DFT results

crystal & system & theory & remark & result \\
\hline
Si(001)-(2×1) slab with the remaining surface sites passivated by hydrogen & band of the C-Si stretch of SiH2 bonded to C and Cl (mixed with the skeletal bend at C bonded to four Si; one mode per cell) at the reacting site after the step SiH2Cl2(g) → SiH2Cl* + Cl* (at the two atoms of one dimer (bare Si and bare C)), lateral cell size 2.4 nm² & PBEsol & the product may have lower forms & ν̃_harm 769 cm⁻¹ \\
α-cristobalite SiO2(101) surface with 4.9 single silanol groups per nm² & band of the O-H stretch of weakly hydrogen-bonded OH bonded to Si (one mode per cell) at the reacting site before the step O-H* + RuCp2 → O-Ru(C5H5)* + CpH, lateral cell size 1.6 nm² & r2SCAN+rVV10 & such values missed their lab check in r2SCAN+rVV10 & ν̃_harm 3697 cm⁻¹; harmonic frequency of the deuterated isotopologue (D replacing H) 2693 cm⁻¹ \\